Calculated properties

A sheet of GeSSe was studied in LDA, where its avg. NN distance r_NN equals 2.428 Å, its separation of the outermost nuclei along the surface normal equals 3.055 Å, its length of lattice vector a equals 3.447 Å, its unit-cell parameter b equals 17.95 Å and its ⟨d⟩ from the Ge site to its 6 NNs equals 2.461 Å.

Within PBEsol, HfNbN₂ [Pmmn] is found to have an E_form of -1.59 eV per atom.

Within PBEsol, InGaN₂ [Cm] ((010) plane strained biaxially by -2.25%) is found to have a first-shell N bond distance (max.) of 2.169 Å and a lattice strain perpendicular to the (010) planes of 1.955 %.

La₂ScLuO₆ [Pm] was studied in PBE (remark: doubtful), where its length of lattice vector a equals 6.136 Å.

Within PBE+U, Li₄Fe₃O₆ [P1] is found to have a calculated gap between occupied and unoccupied bands at the sampled k-points (may overestimate the band gap, reported as 0 below 0.1 eV) of 1.92 eV.

Within PBE, Zn₄HgTe₅ [Imm2] is found to have a K_0 of 42 GPa.

In₂Sb₂SeTe₅ [Cm] (at the lattice parameters of Bi₂Sb₂SeTe₅) was studied in PBE+D3(BJ), where its avg. NN distance r_NN equals 2.937 Å and its ⟨d⟩ from the In site to its 6 NNs equals 3.042 Å.

WMo₃Se₂Te₆ [P3m1] ((0001) plane strained biaxially by +1.5%) was studied in rev-vdW-DF2, where its lattice strain perpendicular to the (0001) planes equals -0.726 %.

Within PBEsol, HfMo3N4 [C2/m] is found to have an electronic density of states near the Fermi level (within about 0.2 eV) of 0.376 states/eV per atom.

K₂Cu₂SeTe [P4mm] was studied in HSE06, where its calculated band gap equals 1.52 eV.

Within MACE-MPA-0 (machine-learned potential), L11 NiCu [R-3m] (at 4.5 GPa) is found to have a minimum optical phonon frequency ω_min at the Γ point (imaginary modes negative) of 125.4 cm-1.

Within PBEsol, BTaO4 [I41/amd] (remark: without LO-TO splitting) is found to have a maximum zone-center phonon frequency (no LO-TO splitting) of 985 cm-1.